First-principles data

[DFT (PBE)] CuPt-type InGaP2, (11-20) surface plane, 6.0 Å slab (remark: doubtful: it includes the strain energy of another functional's geometry): E_surf = 0.7 J m-2
[DFT-LDA] RuCoGeSi (space group P21), (100) surface, 9.2 Å film (remark: doubtful: it includes the strain energy of another functional's geometry): E_surf = 2.3 J m-2
[PET-MAD-S 1.6 (machine-learned potential)] hexagonal WP (space group P-6m2), (11-20) surface plane, 9.6 Å slab: E_surf = 2.4 J m-2
[RPBE] PtNiGe2 (space group Pmn21), (010) surface, 11.2 Å film (remark: doubtful: it includes the strain energy of another functional's geometry): E_surf = 1.4 J m-2
[MACE-MPA-0 (machine-learned potential)] hexagonal Mg3Au (space group P6_3/mmc), (0001) surface plane, 12.8 Å slab: E_surf = 0.8 J m-2
[Stillinger-Weber (force field)] rhombohedral CdHgS2 (space group R3m), (11-20) surface plane, 10.5 Å slab: E_surf = 0.8 J m-2
[SevenNet-0 (machine-learned potential)] orthorhombic TiMoCo2Si2 (space group Pmn2_1), (1 0 0) surface plane, 3.6 Å slab: E_surf = 2.2 J m-2
[DFT (r2SCAN)] tetragonal Hf2TiC3 (space group I4/mmm), (0 0 1) surface plane, 13.5 Å slab: E_surf = 1.7 J m-2
[DFT (PBE)] trigonal RuIr (space group P-3m1), (10-11) surface plane, 9.1 Å slab (remark: doubtful: it includes the strain energy of another functional's geometry): E_surf = 3.5 J m-2
[rigid-ion Morse (force field)] tetragonal BaSrO2 (space group P4/mmm), (1 1 0) surface plane, 10.7 Å slab: E_surf = 0.5 J m-2
[revPBE] HfO2 (space group P42/nmc), (101) surface, 11.7 Å film (remark: doubtful: it includes the strain energy of another functional's geometry): E_surf = 0.7 J m-2
[PBE+rVV10L] orthorhombic Ga2AlAs3 (space group Imm2), (0 1 0) surface plane, 12.1 Å slab (remark: doubtful: it includes the strain energy of another functional's geometry): E_surf = 0.7 J m-2
[r2SCAN+rVV10] tetragonal Zr2N (space group P4_2/mnm), (0 0 1) surface plane, 8.2 Å slab (remark: doubtful: it includes the strain energy of another functional's geometry): E_surf = 2.6 J m-2
[EAM (force field)] hcp Ti, (0001) surface plane, 13.9 Å slab: E_surf = 1.3 J m-2; vs observed: Ti (P63/mmc): mean surface energy 1.7 J/m²
[DFT-LDA] trigonal MgHgSe2 (space group P3m1), (11-20) surface plane, 4.3 Å slab: E_surf = 0.4 J m-2
[DFT (PBE)] Au3Cu (space group Pm-3m), (111) surface, 4.6 Å film (remark: doubtful: it includes the strain energy of another functional's geometry): E_surf = 0.7 J m-2
[EAM (force field)] W3Mo2 (space group Fmmm), (010) surface, 4.4 Å film: E_surf = 2.4 J m-2
[DFT (PBEsol)] orthorhombic Ti2ZnSi (space group Pmmm), (1 1 0) surface plane, 6.7 Å slab: E_surf = 1.9 J m-2
[DFT (PBEsol)] cubic Ag (space group Fm-3m), (1 1 1) surface plane, 9.6 Å slab (remark: doubtful: it includes the strain energy of another functional's geometry): E_surf = 1.0 J m-2; vs observed: Ag (Fm-3m): mean surface energy 1.14 J/m² (crystal-vapor)
[DFT (r2SCAN)] orthorhombic ThWB4 (space group Cmmm), (0 1 0) surface plane, 4.8 Å slab: E_surf = 2.5 J m-2
[MACE-MPA-0 (machine-learned potential)] tetragonal NbRu2Al (space group P4/mmm), (1 1 0) surface plane, 6.6 Å slab: E_surf = 2.1 J m-2
[DFT (PBE)] α-NaS (space group P-62m), (10-10) surface plane, 4.4 Å slab: E_surf = 0.4 J m-2
[SevenNet-0 (machine-learned potential)] columbite TiO2, (0 1 0) surface plane, 8.1 Å slab: E_surf = 0.7 J m-2; vs observed: TiO2 (rutile, P42/mnm): mean surface energy 2.2 J/m² (calorimetry)
[DFT (PBE)] ilmenite-type LiTaO3 (space group R-3), (0001) surface plane, 19.3 Å slab: E_surf = 0.2 J m-2
[PET-OMAD-S (machine-learned potential)] orthorhombic Al3PN2 (space group Cmc2_1), (1 1 0) surface plane, 15.1 Å slab: E_surf = 1.3 J m-2
[DFT (r2SCAN)] HfZrTiN3 (space group Imm2), (010) surface, 8.9 Å film: E_surf = 1.6 J m-2
[DFT (PBEsol)] rhombohedral Sn2Si3C2Ge3 (space group R3m), (11-20) surface plane, 3.7 Å slab: E_surf = 0.5 J m-2
[DFT (r2SCAN)] rock-salt TiN (space group Fm-3m), (001) surface, 6.3 Å film (remark: doubtful: it includes the strain energy of another functional's geometry): E_surf = 1.4 J m-2
[MEAM (force field)] monoclinic Cr3Fe4 (space group C2/m), (1 0 0) surface plane, 4.1 Å slab: E_surf = 2.5 J m-2
[DFT (r2SCAN)] rhombohedral HfZrN2 (space group R-3m), (10-10) surface plane, 3.7 Å slab (remark: doubtful: it includes the strain energy of another functional's geometry): E_surf = 2.7 J m-2
[PET-OMAD-S (machine-learned potential)] orthorhombic TiNbGe4 (space group F222), (1 1 0) surface plane, 8.6 Å slab: E_surf = 2.0 J m-2
[PET-OMat-S (machine-learned potential)] orthorhombic NbWMoSi6 (space group Fmm2), (1 0 0) surface plane, 6.8 Å slab: E_surf = 2.0 J m-2